Calculated properties

We ran WC on monoclinic Lu₄S₄SeTe (C2/m) (remark: doubtful: it includes the strain energy of another functional's geometry) and found that its mixing energy relative to Lu₂S₂Se and Lu₂S₂Te in the Immm structure is 12.02 meV per atom.